Calculated properties

With DFT (PBEsol), we obtain for AlInPSb in Pmc2₁, #26 an incompressibility of 60 GPa.
With SevenNet-l3i5 (machine-learned potential), we obtain for NiPd₂Cr in I4̄m2, #119 a formation energy of -0.05 eV/atom.
With DFT (PBEsol), we obtain for Mn₄SrBaO₈ in P3̄1m, #162 a magnetic moment of 1.14 μB/atom.
Calculations on Hf2ZrScNb4 in Cmm2 (Cmm2 order with 67% unlike pairs) with HSE06 hybrid DFT yield a density of electronic states g(E) within roughly 0.4 eV on either side of the Fermi level of 1.069 states/eV per atom.
Calculations on AuCs₃Ge₄ in Pmmn, #59 (uniaxial strain ∥ [010]: -1.5%, transverse dimensions constant) with HSE06@PBE yield a computed Eg of 1.30 eV.
Calculations on Zr₈Y in P6/mmm, #191 with DFT (PBEsol) yield an incompressibility of 93 GPa.
With r2SCAN meta-GGA, we obtain for ZnCd₂MgTe₄ in R3m, #160 (-1.5% isotropic strain within the (0001) plane) a hole effective mass (harmonic mean over directions) of 0.322 m_e, a strain energy per atom of 3.808 meV atom⁻¹ and a direction-averaged in-plane stress σip (positive for tension) of -1.163 GPa.
Calculations on InAu₃Mg₄ in R3̄m, #166 with mBEEF yield a cell volume per atom of 18.1 Å³/atom.